Computed values

## monoclinic C5FeTe5 (C2/c)
TPSSh results
calculated smallest direct gap: 1.206 eV

## hexagonal Na2CO3, -1.5% biaxial strain in the (0001) plane
DFT-PBEsol results
calculated smallest direct gap: 3.172 eV

## HfZrMo4O16 (C2), -0.5% biaxial strain in the (001) plane
GW (G0W0 from r2SCAN) results
calculated smallest direct gap: 4.678 eV
median energy of the optical transitions: 8.637 eV

## monoclinic Li2N2C2SO (Pm)
HSE06+D3(BJ) results
calculated smallest direct gap: 5.649 eV